First-principles data

SeTe [C2/m] ((001) biaxial strain, ε = +1%) was studied in r2SCAN+rVV10, where its density of states within about 0.2 eV of the Fermi level equals 0.287 states/eV per atom and its mean Fermi velocity equals 7.947 10⁵ m/s.

ZnHg<sub>2</sub>Te<sub>3</sub> [P-3m1] was studied in HISS, where its density of states within about 0.2 eV of the Fermi level equals 0.426 states/eV per atom.

Within r2SCAN, Pd<sub>5</sub>YCaAsP [P4mm] is found to have a density of states within about 0.2 eV of the Fermi level of 0.216 states/eV per atom.

Within PBEsol, Au<sub>2</sub>Ni<sub>5</sub>Sb [I4/mmm] (at the lattice parameters of Ni<sub>5</sub>Mn<sub>2</sub>Sb) is found to have a density of states within about 0.2 eV of the Fermi level of 0.717 states/eV per atom, a shear modulus (Hill average) of 94.42 GPa, a Young's modulus (Hill average) of 258.3 GPa, an elastic constant C11 of 425.9 GPa, an elastic constant C12 of 324.0 GPa and an elastic constant C13 of 270.3 GPa.